Computed values

compound, case, method, remark, average Born effective charge of Pr along the a axis [e], bb component of the Born effective charge tensor averaged over Pr sites [e], mean Z*cc(Pr) [e], average Born effective charge of Sc along the a axis [e], bb component of the Born effective charge tensor averaged over Sc sites [e], mean Z*cc(Sc) [e]
PrScO₃ perovskite, "SG Pnma, σij = 0, pseudocubic a ≤ b ≤ c", PBEsol on r2SCAN+rVV10 geometries, not checked against measurements, 3.72, 4.16, 4.16, 4.03, 4.06, 4.06